Simulation summary

Within PET-OMat-S+D3(BJ) (machine-learned potential), a 2D sheet of Bi4Se3Te3 is found to have a lowest zone-center optical phonon frequency (negative if imaginary) of 28.87 1/cm.
Within MACE-MPA-0 (machine-learned potential), GeSi7C7Sn (P3m1) is found to have a lowest zone-center optical phonon frequency (negative if imaginary) of 54.09 1/cm.
Ti3VSi3Ge (Pm) was studied in PET-OMat-S (machine-learned potential), where its lowest zone-center optical phonon frequency (negative if imaginary) equals 139.5 1/cm.
Ba2SrPbO (P4/mmm, no. 123) (under biaxial strain of +3.6% in the (001) plane) was studied in PET-MAD-S 1.6 (machine-learned potential), where its lowest zone-center optical phonon frequency (negative if imaginary) equals 39.07 1/cm.